Calculated properties

stishovite (SiO2) in P42/mnm by DFT-PBEsol → shear modulus (VRH average) 213.6 GPa, Hill Young's modulus EH 516.1 GPa, elastic constant C11 426.8 GPa, elastic constant C12 200.5 GPa, elastic constant C13 184.4 GPa [lab value: shear modulus 220 GPa (stishovite (rutile structure), 298 K, isotropic average), Young's modulus 536.2 GPa (stishovite), C11 453 GPa (stishovite (rutile structure), 298 K), C12 211 GPa (stishovite (rutile structure), 298 K), C13 203 GPa (stishovite (rutile structure), 298 K)]